{"compound": "ordered Ge0.5Si2.5C", "space_group": "P3m1", "system": "point defect N(C) (next to 4 Si), 1 out of 8", "method": "GFN1-xTB (tight binding)", "density of states within about 0.4 eV of the Fermi level [states/eV per atom]": 0.226}
{"compound": "YbPd2Pt", "space_group": "P4/mmm", "method": "OFR2", "density of states within about 0.4 eV of the Fermi level [states/eV per atom]": 0.788, "energy of mixing from YbPt3 and YbPd3 in the Pm-3m structure [meV/atom]": -8.032}
{"compound": "LaYPt4Ni6", "space_group": "Immm", "method": "r2SCAN+rVV10", "theoretical band gap [eV]": 0.00}
{"compound": "SrPtWO6", "space_group": "P312", "system": "neutral point defect F(i), vs. pure elements, 27 atoms/cell", "method": "optB86b-vdW", "remark": "doubtful: it includes the strain energy of another functional's geometry", "formation energy [eV]": -0.96}
{"compound": "FeOBr", "space_group": "P2/c", "method": "SOGGA", "theoretical widest gap near the Fermi level [eV]": 0.273, "theoretical gap between filled and empty levels [eV]": 0.273}
{"compound": "Y8Ge3PS4", "space_group": "R-3m", "method": "DFT-PBEsol", "density of states within about 0.4 eV of the Fermi level [states/eV per atom]": 0.247}
{"compound": "Bi2InSb3Te9", "space_group": "P3m1", "system": "neutral F interstitial, 45-atom cell", "method": "PBE0", "remark": "doubtful: the k-mesh, or the interpolation on it, may be too coarse", "theoretical widest gap near the Fermi level [eV]": 0.351, "theoretical gap between filled and empty levels [eV]": 0.351}
{"compound": "RaSr2PdO5", "space_group": "Immm", "method": "DFT-PBEsol", "volume [Å³ per atom]": 15.3}